DFT results

| formula | space group | system | functional | result |
|---|---|---|---|---|
| SnNb2O6 (tin niobate) | #15 | - | DFT (r2SCAN) | net magnetic moment μ 0.0 μB/atom |
| TiP (titanium monophosphide) | #225 | - | r2SCAN+rVV10 | net magnetic moment μ 0.0 μB/atom |
| Rh5NiMg2B2 | #127 | double counting: fixed, bands: r2scan, kelvin: 600 | r2SCAN+DMFT at 600 K with a fixed double counting | spectral weight on magnetic ions normalised to the total at the poorer edge of the DMFT energy gap, assigned 0 if there is no gap or a broad band sets it 0.00 % |
| AlBe4Rh6Ni4Co | #123 | - | DFT (r2SCAN) | bulk modulus 219 GPa |
| SrRbBr3 | #63 | - | hybrid DFT (HSE06) | computed minimum vertical gap between the valence and conduction bands 5.59 eV |
| CoBiBa2O5 | #40 | - | r2SCAN+U | net magnetic moment μ 0.0 μB/atom |
| Ni2Mn2SbAs | #216 | - | DFT (r2SCAN) | volume per atom 16 Å³/atom |
| CaSrCl4F16 | #89 | - | r2SCAN+rVV10 | elastic shear modulus 15 GPa; Young's modulus 36 GPa |
| Mg3NiSb | Pbam | - | PET-OMat, harmonic, on a structure that the potential relaxed and DFT didn't | MLIP-predicted lowest ω_opt(Γ) (< 0 if imaginary) 39 cm-1; highest Γ-point phonon frequency without LO-TO splitting (machine-learning potential) 295 cm-1; MLIP-predicted frequency of the softest cell-doubling mode (negative for an unstable mode) 34 cm-1; largest imaginary phonon frequency from a machine-learning potential (given as negative, 0 if none) 0 cm-1; upper limit of the phonon spectrum predicted by an ML potential 295 cm-1; mean phonon frequency ⟨ω⟩ (MLIP) 166 cm-1 |
| Y2Si5 | Pmmn | - | DFT (r2SCAN) | E_f -0.4 eV/atom |
| NbTa2O8 | #5 | - | DFT (r2SCAN) | net magnetic moment μ 0.0 μB/atom |
| FeY2S5 | #2 | - | HSE06+D3 | volume per atom 18 Å³/atom |